[SevenNet-l3i5 (machine-learned potential)] InGa3P3As [Cm], neutral P vacancy (site 1 of 4), 32 atoms per supercell, pure elements as reference: formation enthalpy = 2.75 eV
[HSE06] Si7C5 [Pm], neutral Li interstitial, C-rich limit, 24-atom supercell (remark: doubtful: it includes the strain energy of another functional's geometry): formation enthalpy = 0.37 eV
[rev-vdW-DF2] Ca-Ag-In compound Ca2AgIn5 [I4/mmm], neutral In self-interstitial, 32 atoms per supercell, pure elements as reference (remark: doubtful: it includes the strain energy of another functional's geometry): formation enthalpy = -0.11 eV
[r2SCAN] Sc3RhGa2 [P4/mmm], neutral Sc-on-Ga antisite, 24-atom cell, from the pure elements: formation enthalpy = 1.95 eV
[PBEsol] Sn2Ge3Se2Te3 [R3m], neutral Se antisite on the Te site (next to 3 Ge), 40 atoms per supercell, pure elements as reference: formation enthalpy = -0.25 eV
[PBEsol] Mg3Zn8Sn [P3m1], neutral H interstitial, 36-atom cell, from the pure elements: formation enthalpy = 0.66 eV
[r2SCAN] TiV2Sn [P42/mmc], neutral Sn-on-Ti antisite, 32-atom cell, from the pure elements: formation enthalpy = 1.12 eV
[MS-PBEl] potassium indium tungstate [P-3m1], neutral H interstitial, 36 atoms per supercell, pure elements as reference (remark: doubtful: it includes the strain energy of another functional's geometry): formation enthalpy = 1.83 eV
[LDA] Sr4AuN2I [R-3m], neutral Sr vacancy (site 2 of 2), 32 atoms per supercell, pure elements as reference (remark: doubtful: it includes the strain energy of another functional's geometry): formation enthalpy = 5.11 eV
[r2SCAN] BaSr2Ag6 [P6/mmm], neutral Ba-on-Sr antisite, 27-atom cell, from the pure elements: formation enthalpy = -0.07 eV
[r2SCAN+rVV10] Ba5Bi2O2 [P4/mmm], neutral O vacancy, 36-atom cell, from the pure elements (remark: doubtful: it includes the strain energy of another functional's geometry): formation enthalpy = 5.78 eV
[PBEsol] In2Ga6N7As [P3m1], neutral N vacancy (site 4 of 7), 48 atoms per supercell, pure elements as reference: formation enthalpy = 2.86 eV
[r2SCAN] MgLaCu2Si2 [C2/m], neutral La vacancy, 24-atom cell, from the pure elements: formation enthalpy = 4.72 eV
[HSE06] ScZnGaAl [Pmmm], neutral Al-on-Sc antisite, 32-atom cell, from the pure elements (remark: doubtful: it includes the strain energy of another functional's geometry): formation enthalpy = 2.91 eV
[HSE06] Si5C7 [Pm], neutral C vacancy (site 5 of 7), Si-rich limit, 24-atom supercell (remark: doubtful: it includes the strain energy of another functional's geometry): formation enthalpy = 2.45 eV
[HSE06] magnesium cadmium zinc oxide (Mg3Cd3Zn2O8) [Amm2], neutral Mg antisite on the Cd site (site 1 of 2), 32 atoms per supercell, pure elements as reference (remark: doubtful: it includes the strain energy of another functional's geometry): formation enthalpy = -3.67 eV
[HSE06] NiAs-type aluminum phosphide [P63/mmc], neutral P vacancy, P-rich limit, 48-atom supercell (remark: doubtful: it includes the strain energy of another functional's geometry): formation enthalpy = 2.05 eV
[HSE06] V6SiC3 [P21/m], neutral vanadium vacancy (site 3 of 6), 40 atoms per supercell, pure elements as reference (remark: doubtful: it includes the strain energy of another functional's geometry): formation enthalpy = 2.66 eV
[r2SCAN] palladium platinum antimonide (PdPtSb2) [P-3m1], neutral H interstitial, 36 atoms per supercell, pure elements as reference: formation enthalpy = 1.10 eV
[r2SCAN+rVV10] lead cadmium sulfide (PbCd3S4) [Pm], neutral O interstitial, 32 atoms per supercell, pure elements as reference: formation enthalpy = 0.45 eV
[PBEsol] SiGeO4 [Cmmm], neutral O vacancy (next to 1 Ge and 2 Si), 24-atom cell, from the pure elements: formation enthalpy = 4.82 eV
[r2SCAN+rVV10] Ru-Rh compound RuRh4 [C2/m], neutral Rh vacancy, Rh-rich limit, 30-atom supercell: formation enthalpy = 2.15 eV
[r2SCAN+SOC] Sc2Zr2BiAs [I4mm], neutral Zr-on-Sc antisite (9-fold site), 30-atom cell, from the pure elements: formation enthalpy = 0.20 eV
[r2SCAN+rVV10] In8P5As2Sb [Amm2], neutral P vacancy (site 1 of 2), 32 atoms per supercell, pure elements as reference (remark: doubtful): formation enthalpy = 2.75 eV